Calculated properties

We ran HSE06 on rhombohedral CaUO<sub>4</sub> and found that its formation energy is -3.4 eV/atom. When CaUO4 (R-3m) is measured, the formation enthalpy is -478.4 kcal/mol (298 K). We ran r²SCAN on Ti<sub>4</sub>Au<sub>5</sub>C<sub>3</sub> (Pmmn) and found that its formation energy is -0.6 eV/atom. We ran r²SCAN on Be<sub>3</sub>AsN (Pm-3m) and found that its formation energy is -0.2 eV/atom. When La<sub>5</sub>Tl<sub>2</sub> (C2/c) is calculated with r²SCAN, the formation energy is -0.3 eV/atom. When Mg<sub>2</sub>InTaO<sub>6</sub> (R3) is calculated with r²SCAN, the formation energy is -2.8 eV/atom. When LuAlO<sub>3</sub> (P2<sub>1</sub>/m) is calculated with r²SCAN, the formation energy is -3.6 eV/atom. We ran r2SCANh on Cu<sub>7</sub>Se<sub>4</sub> (Pnma) and found that its formation energy is -0.2 eV/atom. We ran r²SCAN on RaAg<sub>2</sub>SnS<sub>4</sub> (Ama2) and found that its formation energy is -0.9 eV/atom. We ran BEEF-vdW on Zr3Co (Pnma) and found that its formation energy is -0.2 eV/atom. When CsSmP<sub>2</sub>S<sub>6</sub> (P2<sub>1</sub>) is calculated with r²SCAN, the formation energy is -1.2 eV/atom. We ran r²SCAN on Ge2O3 (R-3) and found that its formation energy is -1.6 eV/atom. When Ti<sub>3</sub>NbC<sub>2</sub>N<sub>2</sub> (R-3m) is calculated with PBEsol, the formation energy is -1.3 eV/atom.